Computed values

When aqueous [Ru(C2O4)3]³⁻ (octahedral, doublet, ligand bound by 6 carboxyl O; ligand, in any protonation state: oxalate) is calculated with B3LYP-D4/C-PCM with no outer waters, the d(Ru–O_carboxyl) is 2.049 angstrom.